{"compound": "Ni4GeSi", "space_group": "Pnma", "system": "interstitial C", "method": "DFT (r2SCAN)", "binding energy of one added C atom [eV]": -2.93, "volume that one added C atom takes up [Å³]": 7.8, "change of the cell's net moment with one C atom added [μB]": 0.00}
{"compound": "CaPd₆Sn", "space_group": "Fm3̄m, no. 225", "system": "interstitial carbon atom (Cᵢ)", "method": "DFT (r2SCAN)", "binding energy of one added C atom [eV]": -0.83, "volume that one added C atom takes up [Å³]": 8.0, "change of the cell's net moment with one C atom added [μB]": 0.00}